Crystal  Space group  Theory  Net magnetic moment [μB/atom]
Cs4I3F  I-4m2, #119  r²SCAN+rVV10  0.00
FeSeI  Cc, #9  r2SCAN  0.00
Ruddlesden-Popper TiEu2O4  -  PBE  1.98
Ga2CoLi  Fm-3m, #225  PBE  0.00
Y2O2Se  P-3m1  r²SCANh  0.00
Ga4Ti3  I4/mmm, #139  PBEsol  0.00
γ-tellurium(IV) oxide  P212121, #19  PBE  0.00
Mo2Te3S  P-1, #2  r²SCAN+D4  0.00
Hf2Ir2Sn  P-3m1  PBE  0.00
PdTl2F4  I4/mmm, #139  r2SCAN  0.00
InCs6As3  P21/m, #11  PBE  0.00
Ca2TiReO6  P21/c  r²SCAN+U  0.00
A-type scandium sesquioxide  -  HSE06  0.00
Tc3Mn2O8  R3m, #160  r²SCAN+U  0.00
Sr2CrF6  Immm  r²SCAN+U  0.00
Cd2AgTlS4  Pc, #7  r²SCAN+rVV10  0.00
Mn2ZnMgO4  Pm, #6  r²SCAN+U  0.00
MgPtO6H6  R3, #146  r²SCAN+D3  0.00
LaPt2Si  Amm2  r2SCAN  0.00
HfCoAl  Pnma  r2SCAN  0.00
Al2NiMg2Y  Cmcm, #63  PBE  0.00
ZrCu2Cl6  P-31m, #162  HSE06+D3  0.00
CuSi2O5  Imm2, #44  r²SCAN+D4  0.00
MnCaAs2  P21/m, #11  PBE  0.00